Formula & Space group & Case & Functional & Si-C bond length (most elongated bond of this type) under a shear strain of 17.5% [Å] & Si-C bond length (most elongated bond of this type) under a shear strain of 21% [Å] & Si-C bond length (most elongated bond of this type) under a shear strain of 24.5% [Å] & Si-C bond length (most elongated bond of this type) under a shear strain of 28% [Å] & Si-C bond length (most elongated bond of this type) under a shear strain of 31.5% [Å] & Si-C bond length (most elongated bond of this type) under a shear strain of 35% [Å] \\
\hline
cubic silicon carbide & F-43m & pure shear stress on the (111) plane in the [1-10] direction & DFT-r2SCAN & 1.912 & 1.923 & 1.935 & 1.950 & 1.965 & 1.983 \\